Computed values

tetragonal F3Na11Te4 (space group No. 119) (metal: Na) was studied in DFT (r2SCAN), where its reduction limit V_red (vs. Na) equals 0.00 V, its first-step Na uptake capacity equals 0 mAh/g, its oxidation potential vs. Na metal equals 1.65 V and its Na capacity of the first oxidation step equals 54 mAh/g.